| Formula | Space group | Theory | Formation energy [eV/atom] |
|---|---|---|---|
| Nb12N13 | C2/m | r²SCAN | -1.32 |
| KSc12Mg12B42 | P-62m | r2SCAN+rVV10 | -0.54 |
| PdRuIr2Te8 | P-1 | r2SCAN+rVV10 | -0.31 |
| Ca3MoO6 | R-3 | r2SCAN+U | -2.92 |
| Y3SnSe2 | P-3m1 | r²SCAN | -1.62 |
| CsCa3Nb8O16 | P2/c | r²SCAN | -2.83 |
| V12O29 | P1 | r²SCAN | -2.47 |
| KBiSe2 | Fd-3m | r2SCAN+rVV10 | -0.91 |
| Sn3Ge5O12 | R-3 | r²SCAN | -1.64 |
| Zn2InGaSb2Te2 | P1 | r2SCAN+rVV10 | -0.31 |
| double perovskite La2ZnTiO6 | - | r²SCAN | -3.27 |
| ScPt5Ge | P4/mmm | DFT-LDA | -0.84 |